Simulation summary

Task: estimate the r2SCAN, against HSE06's band edges result for Si-site Sb (SbSi) in Cu₂ZnSiTe₃S (#8).
Answer: donor ionisation energy (EC − ED) 0.73 eV, acceptor charge transition level referenced to the VBM 0.68 eV, deepest defect energy level (above the VBM or below the CBM, whichever is closer) 0.43 eV, defect luminescence band maximum 0.43 eV and classical carrier capture barrier ΔEb 0.18 eV